First-principles data

DFT (PBEsol) gives BaMg2Si2O7 in C2/c (+2% uniaxial strain along [100], other dimensions held) (remark: without LO-TO splitting) a top optical phonon of 1009 cm⁻¹.
hybrid DFT (HSE06) predicts that Mg3Cd2HgSe6 in P3m1 (at 4 GPa) has a change in volume of -6.714 %.
DFT (PBEsol) gives Ta2Nb4As3Bi3 in Cm (-3% biaxial strain in the (100) plane) a density of states within about 0.4 eV of the Fermi level of 0.418 states/eV per atom, an energy relative to the unstrained cell of 28.44 meV/atom and a mean in-plane stress, positive in tension of -7.655 GPa.
DFT (r2SCAN) gives CdHgZn2Te4 in Cm (-0.5% biaxial strain in the (001) plane) an energy relative to the unstrained cell of 0.371 meV/atom and a mean in-plane stress, positive in tension of -0.329 GPa.
DFT (LDA) predicts that Mg2TiSiN4 in Pmc2_1 (remark: doubtful: it includes the strain energy of another functional's geometry) has an energy relative to the Pmn21 order of -14.86 meV/atom.
DFT (r2SCAN) predicts that HfTiCr4 in Pmma (-4.5% uniaxial strain along [100]) has a volume of 13.7 Å³ per atom.
PET-OMat-S (machine-learned potential) predicts that Rb3Na3Cd6AsP5 in P31m has an energy of formation of -0.32 eV per atom.
DFT (r2SCAN) gives Hf2Ni2Au in P4/mbm (-3% biaxial strain in the (100) plane) (remark: doubtful) an energy relative to the unstrained cell of 27.22 meV/atom.
GW (G₀W₀@r2SCAN) gives K2SnCl4I2 in I4/mmm (on the lattice of Rb2SnCl4I2) a calculated smallest direct gap of 3.722 eV and a median energy of the optical transitions of 10.34 eV.
DFT (PBEsol) gives RuCu3Ga5 in I-4m2 (at 5 GPa) a reflectance at 589 nm of 64.08 %, a refractive index at 589 nm of 3.443, an extinction coefficient at 589 nm of 4.313, a refractive index at 193 nm of 0.970 and an extinction coefficient at 193 nm of 2.217.
DFT (r2SCAN) gives Mn3IrRhSe8 in Cm (at 4 GPa) (remark: not the ground state) a density of states within about 0.4 eV of the Fermi level of 0.424 states/eV per atom, a spin polarisation near the Fermi level of 24.02 % and a largest spin moment on one atom of 3.886 μB.
r2SCAN+SOC predicts that PtAl4Pb in P4/mmm has a volume of 20.2 Å³ per atom.
CAM-B3LYP gives C10H14O4Ni in P-1 a calculated band gap of 6.95 eV.
hybrid DFT (HSE06) predicts that PtPdV6Si4 in Pm (on the lattice of PtPdNi6Si4) has a density of states within about 0.4 eV of the Fermi level of 0.354 states/eV per atom.
PET-OMat-S (machine-learned potential) predicts that Gd2NiAl4Si2 in I4/mmm has an energy of formation of -0.62 eV per atom.
optB88-vdW gives ZrSnPtS6 in P-31c a hole mass (harmonic mean over directions) of 1.384 m_e.
DFT (r2SCAN) predicts that Fe9Co2Ni in P4/mmm has a volume of 11.5 Å³ per atom.
vdW-DF-cx gives AgIn2Br7 in R-3m a volume of 29.4 Å³ per atom.
OFR2 predicts that ZrPdAuTl in F-43m has an energy of formation of -0.40 eV per atom.
hybrid DFT (HSE06) gives chalcopyrite copper thiogallate in I-42d (-3% uniaxial strain along [110]) a mean transverse strain of 0.776 %.
DFT (PBEsol) predicts that AuSb4 in I4_1/a (remark: doubtful: it relaxed to a cell whose proportions differ from the given one's by over 8%) has a density of states within about 0.2 eV of the Fermi level of 0.434 states/eV per atom.
In experiments on BF2 (P21/c), the density is 1.92 g/cm³ (monoclinic, calculated from unit cell). r2SCAN+rVV10 gives BF2 in P21/c a density of 2.251 g/cm³, a mean distance to the nearest neighbour of 1.329 Å, a β of the conventional cell of 125.5 ° and a shortest distance from B to another atom of 1.326 Å.
PET-OMAD-S (machine-learned potential) gives MoSi3C4 in Amm2 (at 6 GPa) a volume of 10.7 Å³ per atom.
DFT (r2SCAN) gives La4PdAg3 in Pmm2 (+0.75% biaxial strain in the (001) plane) a density of states within about 0.2 eV of the Fermi level of 0.903 states/eV per atom, an energy relative to the unstrained cell of 0.278 meV/atom and a mean in-plane stress, positive in tension of 0.309 GPa.